First-principles data

Calculations on the bond-breaking step that turns adsorbed CH3CH(CH3)NHCCH into adsorbed CH3CH(CH3)NCCH plus hydrogen adatom on Co/Si-terminated CoSi(100) with rev-vdW-DF2 yield a N-H distance in the transition state (breaking bond) of 1.56 Å, a magnitude of the transition state's imaginary frequency (rigid slab) of 897 cm-1, a net Bader charge on the adsorbate in the transition state of -0.84 e and a zero-point correction to the forward barrier of -0.23 eV. With scalar-relativistic LDA, we obtain for a neutral C atom interacting with a neutral Sc atom in vacuum (lowest electronic state found, relative to the separate atoms) (remark: not checked against measurements) an interaction energy (0.8 Å apart) of 58.61 eV, an interaction energy (0.9 Å apart) of 31.54 eV, an interaction energy (1 Å apart) of 16.14 eV, an interaction energy (1.1 Å apart) of 7.409 eV, an interaction energy (1.2 Å apart) of 2.329 eV and an interaction energy (1.3 Å apart) of -0.767 eV.